AsSbSe2Te, sheet; DFT (PBE) (remark: doubtful); electron affinity 4.81 eV
SnO, sheet, +2% uniaxial strain in its plane, at right angles to a shortest lattice vector; DFT (PBEsol); electron affinity 3.02 eV
SSe5Sn3, 2D sheet, +2% equibiaxial in-plane strain; revPBE (remark: doubtful); electron affinity 4.95 eV
S2Zr, 2D sheet, +2% equibiaxial in-plane strain; HSE06@PBE; electron affinity 4.68 eV